Formula & Symmetry & System & Method & Directionally averaged electron mobility at 300 K [cm²/Vs] & Isotropically averaged hole mobility (T = 300 K) [cm²/Vs] \\
\hline
AlInAsSb & Pmm2 & external pressure of 2 GPa & PBEsol on HSE06 bands + SOC & 2197 & 704.5 \\